DFT results

Within DFT (PBEsol), K<sub>2</sub>MgS<sub>4</sub>Si [I-42m] is found to have a calculated smallest valence-to-conduction band gap at the same k-point of 3.624 eV.
Within vdW-DF-cx, Ba4BiAsO8 [Cmmm] (+1.5% uniaxial strain along [100]) is found to have a calculated smallest valence-to-conduction band gap at the same k-point of 1.936 eV.
PbCd5Se6 [C2/m] was studied in r2SCAN+rVV10, where its calculated smallest valence-to-conduction band gap at the same k-point equals 1.048 eV.
Within GLLB-SC, ordered MgS<sub>0.25</sub>Se<sub>0.75</sub> [Pm-3m] (at 9 GPa) is found to have a calculated smallest valence-to-conduction band gap at the same k-point of 4.211 eV.
barium nickelate (BaNiO3) [No. 186] (-1.5% uniaxial strain along [11-20]) was studied in HISS, where its calculated smallest valence-to-conduction band gap at the same k-point equals 3.632 eV.
SeSnTeZn [Pm] was studied in HISS, where its calculated smallest valence-to-conduction band gap at the same k-point equals 0.693 eV.
S<sub>3</sub>Sn<sub>2</sub>Sr [I4/mmm] was studied in r2SCAN meta-GGA (remark: doubtful), where its calculated smallest valence-to-conduction band gap at the same k-point equals 0.396 eV.
Within M06, ordered BeSe<sub>0.25</sub>Te<sub>0.75</sub> [P-4m2] (at 2 GPa) is found to have a calculated smallest valence-to-conduction band gap at the same k-point of 3.449 eV.